CsCdClI2 [Pmmm], -1% biaxial strain in the (010) plane; LDA (remark: doubtful); CBM effective mass 0.41 mₑ